{"formula": "CrB-type ZrAl", "sg": "Cmcm", "xc": "DFT-PBEsol", "remark": "not checked against measurements", "(ρ₀λ)_a, constant mean free path [×10⁻¹⁶ Ω m²]": 7.23, "b-axis ρ₀λ figure of merit in the constant-mean-free-path approximation [×10⁻¹⁶ Ω m²]": 22.0, "ρ₀λ product along c (constant mean free path approximation) [×10⁻¹⁶ Ω m²]": 20.6, "ρλ averaged over directions at constant λ [×10⁻¹⁶ Ω m²]": 12.9}
{"formula": "4H-SiC", "sg": "P63mc", "case": "Gd on Si's site, on the 2a site with 4 C neighbours at a mean 1.88 Å", "xc": "r²SCAN with HSE06 band edges", "remark": "a further charge may be stable; this method missed its lab check", "maximum stable charge state [e]": 1, "minimum stable charge q_min [e]": -1}
{"formula": "bare (110) face of tungsten", "case": "reaction Hf(MeCp)2Me(OMe) → C14H19HfO* + H* (by C-H scission; Hf(MeCp)2Me(OMe) = methoxo(methyl)bis(methylcyclopentadienyl)hafnium) at a full inhibitor layer of ethanol (bound by EtOH → C2H5O* + ½ H2; 6.7 per nm²), A = 1.48 nm², P = 10 Pa", "xc": "transition-state theory on r²SCAN+rVV10", "remark": "not checked against measurements; a product has no bond to the surface, and might desorb; an unconfirmed saddle; assumes that the H is carried off; its electronic state is in doubt; the inhibitors move aside, over an unknown barrier; with estimated vibrations", "log10 of the site-normalized net reaction rate in s⁻¹ at 150 °C, with competing channels neglected": -26.2, "log10 of the site-normalized net reaction rate in s⁻¹ at 250 °C, with competing channels neglected": -22.1, "log10 of the site-normalized net reaction rate in s⁻¹ at 350 °C, with competing channels neglected": -19.2}
{"formula": "polar orthorhombic ZrO₂ (space group Pca2_1) with 12.5% of the cations replaced by V and 6.25% of the anions replaced by N", "case": "mechanically free, single Zr₂₈V₄O₆₀N₄ SQS, monodomain, long axis as 1, polarization as 3, sign of P taken from the fluorite reference", "xc": "DFT-PBEsol", "remark": "not checked against measurements; a more distorted form of the stress-free polar phase is lower", "elastic constant C11 [GPa]": 268, "elastic constant C22 [GPa]": 349, "elastic constant C33 [GPa]": 345, "elastic constant C23 [GPa]": 131, "elastic constant C13 [GPa]": 91, "elastic constant C12 [GPa]": 116}